Within r2SCAN meta-GGA, In1 La1 O6 Te1 (No. 149) is found to have a mh* (ab plane) of 5.4 m0 and a hole eff. mass (c direction) of 3.9 m0.
Ba4Mn3O7(BO3) (Amm2) was studied in r2SCAN+U, where its mh* along b equals 2.4 m0, its hole eff. mass (c direction) equals 7.8 m0 and its a-axis hole effective mass equals 14 m0.
Al4 Se7 Sn1 (No. 31) was studied in r2SCAN+rVV10, where its a-axis hole effective mass equals 1.8 m0, its hole eff. mass (c direction) equals 1.9 m0 and its mh* along b equals 9.0 m0.
Cl3 Eu1 In1 (No. 63) was studied in r2SCAN+rVV10, where its a-axis hole effective mass equals 15 m0 and its hole eff. mass (c direction) equals 21 m0.
Within r2SCAN+rVV10, C6H3CsN2O6 (No. 2) is found to have an effective mass of holes at 16° to the a-axis of 3.6 m0, an effective hole mass along a direction 4 degrees from the crystallographic b axis of 6.2 m0 and a hole eff. mass (4° from ab-plane normal) of 23 m0.
Within r2SCAN meta-GGA, beta-MoSi2 (No. 180) is found to have a mh* (ab plane) of 0.54 m0 and a hole eff. mass (c direction) of 0.45 m0.
Ce2 Rb2 Se6 U1 (No. 12) was studied in r2SCAN+rVV10, where its a-axis hole effective mass equals 32 m0.
Au1 O2 Y1 (No. 166) was studied in r2SCAN meta-GGA, where its mh* (ab plane) equals 0.74 m0 and its hole eff. mass (c direction) equals 5.1 m0.
Within r2SCAN meta-GGA, F8 K2 Np1 Tl1 (No. 119) is found to have a mh* (ab plane) of 2.9 m0.
Within r2SCAN+rVV10, Br10 Ir1 Lu6 (No. 2) is found to have a hole effective mass along a direction 4° from [01−1] of 0.99 m0, a hole effective mass along a direction 12° from [1−1−1] of 1.8 m0 and a hole effective mass at 15° from the a* axis of 4.0 m0.
Ge2 Hg1 O8 Ra3 (No. 164) was studied in r2SCAN meta-GGA, where its mh* (ab plane) equals 2.1 m0 and its hole eff. mass (c direction) equals 2.5 m0.
Al3 Ru1 (No. 136) was studied in r2SCAN meta-GGA, where its mh* (ab plane) equals 0.92 m0 and its hole eff. mass (c direction) equals 0.28 m0.
Na1 Pa1 S6 Y2 (No. 146) was studied in r2SCAN+rVV10, where its mh* (ab plane) equals 4.3 m0 and its hole eff. mass (c direction) equals 6.1 m0.
MgIn2Te2Se2 (C2) was studied in r2SCAN+rVV10, where its a-axis hole effective mass equals 0.18 m0, its mh* along b equals 1.3 m0 and its hole effective mass perpendicular to the ab plane equals 12 m0.
Within r2SCAN meta-GGA, Ir1 K3 O5 (No. 152) is found to have a mh* (ab plane) of 13 m0.
Within r2SCAN meta-GGA, Ba1 O3 Ti1 (No. 11) is found to have a mh* along b of 1.0 m0, an effective mass of holes at 3° to the a-axis of 2.9 m0 and a hole eff. mass (3° from ab-plane normal) of 19 m0.
Cl7 Na2 Sn2 Tl1 (No. 44) was studied in r2SCAN+rVV10, where its a-axis hole effective mass equals 0.26 m0 and its hole eff. mass (c direction) equals 0.31 m0.
C26H22MnN12 (No. 2) was studied in r2SCAN+rVV10, where its effective hole mass along a direction 4 degrees from the crystallographic b axis equals 34 m0.
Ca2CmNbO6 (No. 7) was studied in r2SCAN meta-GGA, where its effective mass of holes at 4° to the c-axis equals 17 m0, its mh* along b equals 26 m0 and its hole effective mass at 4° from the a* axis equals 34 m0.
Within r2SCAN meta-GGA, Cu1 La2 O12 Se4 (No. 14) is found to have a hole eff. mass (c direction) of 17 m0 and a mh* along b of 23 m0.
Within r2SCAN+rVV10, Br3 Cs1 Sr1 (No. 62) is found to have a mh* along b of 4.8 m0, a hole eff. mass (c direction) of 7.1 m0 and an a-axis hole effective mass of 8.6 m0.
Within r2SCAN meta-GGA, Ge2 O7 Sr1 Ti1 (No. 5) is found to have a hole effective mass along a direction 11° from [10−1] of 1.7 m0, a hole effective mass along a direction 11° from [101] of 4.8 m0 and a mh* along b of 8.9 m0.
C14H14N4O3 (No. 2) was studied in r2SCAN+rVV10, where its effective mass of holes at 2° to the a-axis equals 5.2 m0 and its effective hole mass along a direction 3 degrees from the crystallographic b axis equals 17 m0.
Na3YNp2Se6 (C2/m) was studied in r2SCAN+rVV10, where its effective mass of holes at 12° to the a-axis equals 0.62 m0, its hole eff. mass (12° from ab-plane normal) equals 2.4 m0 and its mh* along b equals 3.1 m0.